Calculated properties

According to HSE06 ΔSCF on r²SCAN+rVV10 geometries, a surface O atom (bonded to Si, and to Al of the adsorbate; 0.3 Å below the adsorbate-free surface's top heavy atom) beside the adsorbed product of the step O-AlMe(OiPr)* + H → O-Al(OiPr)(CH2)* + H2 (earlier: AlMe2(OiPr) monomer binds at O-H and loses Me as CH4) on α-cristobalite SiO$_{2}$(101) surface with 4.9 single silanol groups per nm² (at a coverage of 0.61/nm²) (remark: its lab check passed, but had no case like this; the product may have lower forms) has an E$_{B}$(O 1s) (adsorbate-free surface E$_{vac}$ = 0, calibrated to one experimental line) of 536.74 eV and an oxygen 1s core-electron binding energy shift (ΔCEBE) from the same level in the substrate of -1.21 eV.